O-vacancy defect near the interface between GeO2 and Ge(110), distance to interface 1 = 0.6 Å, in a-GeO2, Ge coordination number 2
functional: DFT-HSE06
remark: one site in one model; shallow levels aren't counted
q for all EF within the Ge band gap: 0.00 e